DFT results

sapphire (Al<sub>2</sub>O<sub>3</sub>), C replacing O adjacent to Y replacing Al, charge 0, spin 1, about C1 symmetry, nucleus: O with 3 Al at 1.83 to 2.02 Å and 1 Y at 2.26 Å, 2.69 Å from the atom with the most spin by HSE → smallest-magnitude principal value of the ¹⁷O hyperfine tensor -8.10 MHz, ¹⁷O principal hyperfine coupling constant (middle by magnitude) -8.15 MHz, largest-magnitude principal value of the ¹⁷O hyperfine tensor -21.4 MHz, core spin-polarisation contribution to A<sub>iso</sub>(¹⁷O) 3.24 MHz
baddeleyite-type HfO<sub>2</sub>, Sc replacing Hf adjacent to Ta replacing Hf, charge -1, spin 1/2, about C1 symmetry, nucleus: O with 3 Hf at 2.13 to 2.25 Å and 1 Ta at 2.18 Å, 2.18 Å from the atom with the most spin by HSE → smallest-magnitude principal value of the ¹⁷O hyperfine tensor 3.93 MHz, ¹⁷O principal hyperfine coupling constant (middle by magnitude) 5.76 MHz, largest-magnitude principal value of the ¹⁷O hyperfine tensor -7.93 MHz, core spin-polarisation contribution to A<sub>iso</sub>(¹⁷O) 1.85 MHz